Formula; Space group; Functional; Compressive thermal stress along a per unit temperature rise in a fixed cell at 300 K [MPa/K]; Compressive thermal stress along b per unit temperature rise in a fixed cell at 300 K [MPa/K]; Compressive thermal stress along c per unit temperature rise in a fixed cell at 300 K [MPa/K]
Zr3O; R32; r²SCAN; 2.8; 2.8; 3.2
Sb4Te3; R-3m; r²SCAN+rVV10; 1.6; 1.6; 1.3
Al2SbAs; I-42d; r²SCAN+rVV10; 0.90; 0.90; 0.87
Ag2CuSbS4; I-42m; r²SCAN; 1.4; 1.4; 1.5
YPt2B; P6_222; r²SCAN; 4.1; 4.1; 3.3
zirconium(IV) oxide (ZrO2); P4_2/nmc; r²SCAN; 6.2; 6.2; 5.1
Rh2Al5; P6_3/mmc; r²SCAN; 3.3; 3.3; 4.2
BaBiO(BO3); Pnma; r²SCAN; 2.5; 3.0; 2.0
LiNbO3-type ZnTiO3; R3c; r²SCAN; 4.9; 4.9; 3.7
BaPd; Cmcm; r²SCAN; 1.5; 1.6; 2.0
Mg2NF; I4_1/amd; r²SCAN; 4.7; 4.7; 2.3
berndtite (stannic sulfide); P-3m1; r²SCAN+rVV10; 1.6; 1.6; 0.63
dimagnesium silicide (Mg2Si); Pnma; r²SCAN; 3.3; 3.1; 3.1
cobaltous chromate (CoCrO4); Cmcm; r²SCAN+U; 2.7; 1.9; 2.2
AlB2-type zirconium boride; -; r²SCAN; 3.5; 3.5; 3.6
α-gallium(III) fluoride; -; r²SCAN; 1.9; 1.9; 2.3
wurtzite-stannite Cu2MgSiS4; -; r²SCAN; 2.2; 2.4; 2.1
Zr3GeO8; I-42m; r²SCAN; 4.0; 4.0; 4.1
wurtzite MgTe; P63mc; r²SCAN+rVV10; 0.59; 0.59; 0.51
calcium ruthenium trioxide (CaRuO3); Pnma; r²SCAN; 3.9; 5.1; 5.3
D011 nickel trialuminide; -; r²SCAN; 4.0; 4.3; 4.1
Al6Ge5; R-3c; r²SCAN; 1.8; 1.8; 2.0
GaAl7O12; R-3; r²SCAN; 4.2; 4.2; 4.2
2H-moly disulfide; -; r²SCAN+rVV10; 1.9; 1.9; 0.58